Calculated properties

Q: What does r2SCAN meta-GGA give for YLa2Ca (No. 166) (remark: metallic, and in good metals electrons carry most of the heat)?
A: The bulk over shear modulus is 1.64, the longitudinal sound speed is 3.12 km/s, the transverse sound speed is 1.81 km/s, the mean sound speed is 2.01 km/s, the Debye temperature is 178 K and the minimum lattice thermal conductivity is 0.33 W/(m K).

Q: What does r2SCAN+rVV10 give for HfIn3Sc3Se8 (No. 166)?
A: The bulk over shear modulus is 1.50, the longitudinal sound speed is 3.77 km/s, the transverse sound speed is 2.24 km/s, the mean sound speed is 2.48 km/s, the Debye temperature is 249 K and the minimum lattice thermal conductivity is 0.52 W/(m K).

Q: What does r2SCAN meta-GGA give for Fe3Mg2Sb (No. 166) (remark: metallic, and in good metals electrons carry most of the heat)?
A: The bulk over shear modulus is 1.71, the longitudinal sound speed is 5.35 km/s, the transverse sound speed is 3.06 km/s, the mean sound speed is 3.40 km/s, the Debye temperature is 400 K and the minimum lattice thermal conductivity is 0.99 W/(m K).

Q: What does r2SCAN+rVV10 give for Cs2ScInBr6 (R-3)?
A: The bulk over shear modulus is 5.30, the longitudinal sound speed is 2.39 km/s, the transverse sound speed is 0.93 km/s, the mean sound speed is 1.05 km/s, the Debye temperature is 94 K and the minimum lattice thermal conductivity is 0.21 W/(m K).

Q: What does r2SCAN meta-GGA give for KB3H8 (P21/m)?
A: The bulk over shear modulus is 1.90, the longitudinal sound speed is 4.24 km/s, the transverse sound speed is 2.35 km/s, the mean sound speed is 2.62 km/s, the Debye temperature is 365 K and the minimum lattice thermal conductivity is 1.1 W/(m K).

Q: What does r2SCAN meta-GGA give for Mg3Hf2In3 (Pmmm) (remark: metallic, and in good metals electrons carry most of the heat)?
A: The bulk over shear modulus is 1.48, the longitudinal sound speed is 4.41 km/s, the transverse sound speed is 2.63 km/s, the mean sound speed is 2.91 km/s, the Debye temperature is 314 K and the minimum lattice thermal conductivity is 0.71 W/(m K).

Q: What does r2SCAN meta-GGA give for Ga2Au2ZrHf (No. 187) (remark: metallic, and in good metals electrons carry most of the heat)?
A: The bulk over shear modulus is 1.96, the longitudinal sound speed is 4.44 km/s, the transverse sound speed is 2.45 km/s, the mean sound speed is 2.73 km/s, the Debye temperature is 308 K and the minimum lattice thermal conductivity is 0.75 W/(m K).

Task: estimate the r2SCAN meta-GGA result for ScLaTeO6 (No. 163).
Answer: bulk over shear modulus 2.40, longitudinal sound speed 6.25 km/s, transverse sound speed 3.24 km/s, mean sound speed 3.62 km/s, Debye temperature 447 K and minimum lattice thermal conductivity 1.2 W/(m K)

Q: What does r2SCAN meta-GGA give for WThB4 (No. 65) (remark: metallic, and in good metals electrons carry most of the heat)?
A: The bulk over shear modulus is 1.17, the longitudinal sound speed is 6.70 km/s, the transverse sound speed is 4.23 km/s, the mean sound speed is 4.66 km/s, the Debye temperature is 616 K and the minimum lattice thermal conductivity is 1.7 W/(m K).

Task: estimate the r2SCAN+rVV10 result for ThBi2 (P4/nmm) (remark: metallic, and in good metals electrons carry most of the heat).
Answer: bulk over shear modulus 2.25, longitudinal sound speed 3.18 km/s, transverse sound speed 1.68 km/s, mean sound speed 1.88 km/s, Debye temperature 177 K and minimum lattice thermal conductivity 0.36 W/(m K)

Q: What does r2SCAN+rVV10 give for Sr2ZnP2 (Ibam)?
A: The bulk over shear modulus is 1.79, the longitudinal sound speed is 4.91 km/s, the transverse sound speed is 2.78 km/s, the mean sound speed is 3.09 km/s, the Debye temperature is 316 K and the minimum lattice thermal conductivity is 0.69 W/(m K).

Q: What does r2SCAN meta-GGA give for Ga2InCa8 (No. 12) (remark: metallic, and in good metals electrons carry most of the heat)?
A: The bulk over shear modulus is 1.50, the longitudinal sound speed is 4.34 km/s, the transverse sound speed is 2.57 km/s, the mean sound speed is 2.85 km/s, the Debye temperature is 268 K and the minimum lattice thermal conductivity is 0.53 W/(m K).

Q: What does r2SCAN meta-GGA give for Y4In2O (P21/m) (remark: metallic, and in good metals electrons carry most of the heat)?
A: The bulk over shear modulus is 1.96, the longitudinal sound speed is 4.25 km/s, the transverse sound speed is 2.34 km/s, the mean sound speed is 2.61 km/s, the Debye temperature is 261 K and the minimum lattice thermal conductivity is 0.56 W/(m K).

Q: What does r2SCAN meta-GGA give for Pd2Sr2Ba3 (No. 12) (remark: metallic, and in good metals electrons carry most of the heat)?
A: The bulk over shear modulus is 1.97, the longitudinal sound speed is 2.40 km/s, the transverse sound speed is 1.32 km/s, the mean sound speed is 1.47 km/s, the Debye temperature is 126 K and the minimum lattice thermal conductivity is 0.23 W/(m K).

Task: estimate the r2SCAN meta-GGA result for SrGa2O4 (P21/c).
Answer: bulk over shear modulus 2.20, longitudinal sound speed 5.26 km/s, transverse sound speed 2.80 km/s, mean sound speed 3.13 km/s, Debye temperature 384 K and minimum lattice thermal conductivity 1.0 W/(m K)

Task: estimate the r2SCAN meta-GGA result for Nb2RhPt6 (C2/m) (remark: metallic, and in good metals electrons carry most of the heat).
Answer: bulk over shear modulus 2.44, longitudinal sound speed 4.82 km/s, transverse sound speed 2.48 km/s, mean sound speed 2.78 km/s, Debye temperature 332 K and minimum lattice thermal conductivity 0.88 W/(m K)

Q: What does r2SCAN+U give for HfCrCa2O6 (No. 14)?
A: The bulk over shear modulus is 1.77, the longitudinal sound speed is 7.42 km/s, the transverse sound speed is 4.21 km/s, the mean sound speed is 4.68 km/s, the Debye temperature is 616 K and the minimum lattice thermal conductivity is 1.7 W/(m K).

Task: estimate the r2SCAN meta-GGA result for Au9CuMg2 (No. 123) (remark: metallic, and in good metals electrons carry most of the heat).
Answer: bulk over shear modulus 5.46, longitudinal sound speed 3.30 km/s, transverse sound speed 1.27 km/s, mean sound speed 1.44 km/s, Debye temperature 167 K and minimum lattice thermal conductivity 0.49 W/(m K)

Q: What does r2SCAN meta-GGA give for Zr2CN (No. 15) (remark: metallic, and in good metals electrons carry most of the heat)?
A: The bulk over shear modulus is 1.35, the longitudinal sound speed is 8.44 km/s, the transverse sound speed is 5.15 km/s, the mean sound speed is 5.69 km/s, the Debye temperature is 728 K and the minimum lattice thermal conductivity is 1.9 W/(m K).

Task: estimate the r2SCAN meta-GGA result for AlGa4Cu3La2 (No. 115) (remark: metallic, and in good metals electrons carry most of the heat).
Answer: bulk over shear modulus 1.78, longitudinal sound speed 4.82 km/s, transverse sound speed 2.73 km/s, mean sound speed 3.04 km/s, Debye temperature 341 K and minimum lattice thermal conductivity 0.81 W/(m K)

Task: estimate the r2SCAN meta-GGA result for V4Mn3Fe (Pmmm) (remark: metallic, and in good metals electrons carry most of the heat).
Answer: bulk over shear modulus 1.14, longitudinal sound speed 5.68 km/s, transverse sound speed 3.61 km/s, mean sound speed 3.97 km/s, Debye temperature 499 K and minimum lattice thermal conductivity 1.3 W/(m K)

Q: What does r2SCAN meta-GGA give for Sc2ZrRh (Imm2) (remark: metallic, and in good metals electrons carry most of the heat)?
A: The bulk over shear modulus is 1.75, the longitudinal sound speed is 5.23 km/s, the transverse sound speed is 2.98 km/s, the mean sound speed is 3.31 km/s, the Debye temperature is 361 K and the minimum lattice thermal conductivity is 0.84 W/(m K).

Task: estimate the r2SCAN meta-GGA result for CoCaAs (No. 129).
Answer: bulk over shear modulus 1.35, longitudinal sound speed 5.07 km/s, transverse sound speed 3.09 km/s, mean sound speed 3.42 km/s, Debye temperature 382 K and minimum lattice thermal conductivity 0.88 W/(m K)

Task: estimate the r2SCAN+U result for Fe4LaSr3O12 (No. 229) (remark: metallic, and in good metals electrons carry most of the heat).
Answer: bulk over shear modulus 1.75, longitudinal sound speed 7.22 km/s, transverse sound speed 4.11 km/s, mean sound speed 4.57 km/s, Debye temperature 602 K and minimum lattice thermal conductivity 1.7 W/(m K)

Task: estimate the r2SCAN meta-GGA result for MgScGe2 (No. 123) (remark: metallic, and in good metals electrons carry most of the heat).
Answer: bulk over shear modulus 3.14, longitudinal sound speed 4.76 km/s, transverse sound speed 2.25 km/s, mean sound speed 2.53 km/s, Debye temperature 285 K and minimum lattice thermal conductivity 0.74 W/(m K)

Q: What does r2SCAN meta-GGA give for MnNb8 (No. 139) (remark: metallic, and in good metals electrons carry most of the heat)?
A: The bulk over shear modulus is 4.07, the longitudinal sound speed is 4.88 km/s, the transverse sound speed is 2.10 km/s, the mean sound speed is 2.37 km/s, the Debye temperature is 272 K and the minimum lattice thermal conductivity is 0.75 W/(m K).

Q: What does r2SCAN meta-GGA give for Zn2La2SbAsO2 (No. 99)?
A: The bulk over shear modulus is 1.94, the longitudinal sound speed is 4.26 km/s, the transverse sound speed is 2.36 km/s, the mean sound speed is 2.63 km/s, the Debye temperature is 287 K and the minimum lattice thermal conductivity is 0.67 W/(m K).

Q: What does r2SCAN+rVV10 give for MgN2H6I2 (No. 12)?
A: The bulk over shear modulus is 1.87, the longitudinal sound speed is 3.00 km/s, the transverse sound speed is 1.68 km/s, the mean sound speed is 1.87 km/s, the Debye temperature is 225 K and the minimum lattice thermal conductivity is 0.58 W/(m K).

Task: estimate the r2SCAN meta-GGA result for AlPd6Hf (No. 123) (remark: metallic, and in good metals electrons carry most of the heat).
Answer: bulk over shear modulus 2.97, longitudinal sound speed 4.85 km/s, transverse sound speed 2.34 km/s, mean sound speed 2.63 km/s, Debye temperature 316 K and minimum lattice thermal conductivity 0.86 W/(m K)

Task: estimate the r2SCAN+rVV10 result for MgY3Ca3Se8 (No. 166) (remark: metallic, and in good metals electrons carry most of the heat).
Answer: bulk over shear modulus 1.58, longitudinal sound speed 4.94 km/s, transverse sound speed 2.90 km/s, mean sound speed 3.21 km/s, Debye temperature 324 K and minimum lattice thermal conductivity 0.69 W/(m K)

Q: What does r2SCAN+U give for Mn3Mg2O8 (No. 12)?
A: The bulk over shear modulus is 2.76, the longitudinal sound speed is 6.95 km/s, the transverse sound speed is 3.43 km/s, the mean sound speed is 3.85 km/s, the Debye temperature is 530 K and the minimum lattice thermal conductivity is 1.6 W/(m K).

Q: What does r2SCAN meta-GGA give for Ta3W4Mo2 (P-3m1) (remark: metallic, and in good metals electrons carry most of the heat)?
A: The bulk over shear modulus is 2.54, the longitudinal sound speed is 4.99 km/s, the transverse sound speed is 2.54 km/s, the mean sound speed is 2.84 km/s, the Debye temperature is 333 K and the minimum lattice thermal conductivity is 0.87 W/(m K).